Simulation summary

Task: estimate the r2SCAN+rVV10 result for the reaction SnCl2(g) → SnCl2* (addition to dangling bonds; the Sn atom bridges the two sites) at neighbouring atoms of two dimers in one row (bare Ge and bare Ge) on clean Ge(001)-2×1 (2.56 nm² cell) (remark: not checked against measurements; one of the step's bonds has already formed).
Answer: energy of adsorption before reaction, with negative values for bound states -2.15 eV

Q: What does HSE06-D3(BJ)//r2SCAN+rVV10 with a ωB97M-V cluster correction give for the etch step (*N)SiCl3 + HCl(g) → *NH + SiCl4(g) (HCl breaking the last Si-N back bond; once the site has reacted with 2 HCl) on β-Si3N4(0001) with 6.0 Cl and 6.0 NH per nm² (1.50 nm² cell) (remark: not checked against measurements; includes the strain of a crowded layer)?
A: The energy change on adsorption of the intact reactant (negative if bound) is -0.17 eV, the ΔE (separated reactants → separated products) is -0.89 eV, the energy of reaction from infinitely separated reactants to surface-bound products prior to desorption is -1.41 eV and the desorption energy E_des of the volatile product is 0.51 eV.

Q: What does r2SCAN+rVV10 give for the reaction O-SiH2(NEt2)* + O3 → O-SiH2(NEtCHMe-OOOH)* (oxidant's insertion; following O-H* + SiH2(NEt2)2 → O-SiH2(NEt2)* + HNEt2; the grafted Si is bonded to one O of the surface) on α-cristobalite SiO2(101) with single silanols (one OH per surface Si) at 4.9 per nm² (surface cell area 1.63 nm²) (remark: not checked against measurements; an electron probably moves on adsorption; the surface has already gained unpaired spins)?
A: The energy of adsorption before reaction, with negative values for bound states is -0.51 eV.

Task: estimate the HSE06-D3(BJ)//r2SCAN+rVV10 with a CCSD(T) cluster correction result for the reaction Si-H* + BEt3 → Si-BEt2* + C2H6 (ligand exchange on a hydrogen-ended surface) on Si(100)-(2×1), with one H on each dimer atom (1.18 nm² cell) (remark: not checked against measurements).
Answer: energy change on reactant adsorption (adsorbed minus separated) -0.55 eV, ΔE_rxn (separated reactants → separated products) -0.33 eV, net energy change for adsorption plus surface reaction, starting from separated reactants and excluding product desorption -0.54 eV and E_des of the gas-phase product 0.21 eV

Q: What does rev-vdW-DF2//r2SCAN+rVV10 give for the reaction H2O → OH* + H* (dissociative adsorption) on clean monoclinic HfO2(-111) (1.31 nm² surface cell) (remark: not checked against measurements)?
A: The energy change on reactant adsorption (adsorbed minus separated) is -1.31 eV, the E_rxn of the product vs. separated reactants is -1.24 eV and the reaction energy from the separated reactants to the product, at the best site found is -1.50 eV.